First-principles data

monoclinic PtPbBr6 (space group C2/c, #15), Na(Pb) center; the study of a defect (r²SCAN+rVV10, against HSE06's band edges, with one trapped carrier's self-interaction removed); defect formation enthalpy at mid-gap E_F under the growth conditions most favourable to the defect 0.66 eV
Hf3GeO8 (space group I-42m), interstitial Mg; the study of a defect (r²SCAN, against HSE06's band edges); defect formation enthalpy at mid-gap E_F under the growth conditions most favourable to the defect 3.65 eV; formation energy of the interstitial with the Fermi level at midgap, referenced to the pure element 0.23 eV
monoclinic Ge4SiSe6 (space group Cc, #9), Tl(Ge) center; the study of a defect (r²SCAN+rVV10, against HSE06's band edges); defect formation enthalpy at mid-gap E_F under the growth conditions most favourable to the defect -0.63 eV
tetragonal ordered Mg0.5Zn0.5Te (space group P-4m2, #115), Ag(Mg) center; the study of a defect (r²SCAN+rVV10, against HSE06's band edges); defect formation enthalpy at mid-gap E_F under the growth conditions most favourable to the defect 0.13 eV